Computed values

When Pm-3m Ti3AlC(111) on Cm InGa3N4(010) [wurtzite (11-20)] is calculated with r2SCAN+rVV10 (remark: this method failed a lab check: work of separation), the work of interfacial separation is 3.29 J/m2. We ran r2SCAN+rVV10 on La2Si2O7(011) on a SiGe(110) substrate and found that its work of interfacial separation is 0.77 J/m2, its smallest cross-interface atomic separation is 1.70 Å and its dipole-induced potential shift at the interface is -2.27 eV. We ran r2SCAN+rVV10 on Au(111) on ilmenite-structured ZnTiO3(0001) (remark: this method failed a lab check: a work of adhesion's change between two substrates) and found that its work of separation (WoS) is 0.89 J/m2, its work of adhesion (limited to the metal's work of cohesion) is 0.89 J/m2 and its contact angle θ is 106 °. We ran r2SCAN+rVV10 on Cu3AsS4(010) on a hexagonal ZnS(10-10) [4H polytype] substrate and found that its work of interfacial separation is 0.60 J/m2, its smallest cross-interface atomic separation is 2.29 Å and its dipole-induced potential shift at the interface is -0.24 eV. When Im-3m Mo(111) on P-3m1 CaMg2Sb2(0001) is calculated with r2SCAN+rVV10 (remark: this method failed a lab check: work of separation), the work of interfacial separation is 2.77 J/m2. We ran r2SCAN+rVV10 on TiO2(100) [P42/mnm] on a ZrCoBi(110) substrate and found that its work of interfacial separation is 1.62 J/m2, its smallest cross-interface atomic separation is 1.90 Å and its dipole-induced potential shift at the interface is 1.25 eV. When Nb2AlC(0001) on a HfH2(101) substrate is calculated with r2SCAN+rVV10, the work of interfacial separation is 3.84 J/m2, the smallest cross-interface atomic separation is 1.97 Å and the Φ(Nb2AlC) − Φ(HfH2) is 1.11 eV. We ran r2SCAN+rVV10 on Al3Sc(111) on scheelite-structured LiYF4(112) (remark: this method failed a lab check: a work of adhesion's change between two substrates) and found that its work of separation (WoS) is 0.55 J/m2, its work of adhesion (limited to the metal's work of cohesion) is 0.55 J/m2 and its contact angle θ is 129 °. We ran r2SCAN+rVV10 on Pt(111) on Al2O3(0001) (corundum type) (remark: this method failed a lab check: a work of adhesion's change between two substrates) and found that its work of separation (WoS) is 1.13 J/m2, its work of adhesion (limited to the metal's work of cohesion) is 1.13 J/m2 and its contact angle θ is 117 °. As measured, Pt on Al2O3 (α) has a work of adhesion of 2.16 J/m² ((0001) face, liquid metal, sessile drop). When Ca4Al6O13(100) on a Ge(100) substrate is calculated with r2SCAN+rVV10, the work of interfacial separation is 0.87 J/m2, the smallest cross-interface atomic separation is 1.84 Å and the dipole-induced potential shift at the interface is -2.02 eV. We ran r2SCAN+rVV10 on ThSiO4(100) on a KBr(110) substrate and found that its work of interfacial separation is 0.90 J/m2, its smallest cross-interface atomic separation is 2.44 Å and its dipole-induced potential shift at the interface is 1.20 eV. We ran r2SCAN+rVV10 on HfIr3(111) on a TaTe2(20-1) substrate and found that its work of interfacial separation is 1.73 J/m2, its smallest cross-interface atomic separation is 2.63 Å and its Φ(HfIr3) − Φ(TaTe2) is -0.04 eV.